First-principles data

As1 Ga2 In2 P3 in Pm was studied in MACE-MPA-0 (machine-learned potential), where its heat of formation equals -0.3 eV atom⁻¹.
HgZn2Te3 (mercury zinc telluride) in P3m1 was studied in DFT (PBEsol), where its heat of formation equals -0.3 eV atom⁻¹.
Na2BaSnO4 (sodium barium tin oxide) in P-6m2 was studied in r2SCAN meta-GGA (remark: doubtful: it includes the strain energy of another functional's geometry), where its heat of formation equals -1.9 eV atom⁻¹.
CdGeSi2O7 in C2 was studied in r2SCAN meta-GGA (remark: doubtful: it includes the strain energy of another functional's geometry), where its heat of formation equals -2.4 eV atom⁻¹.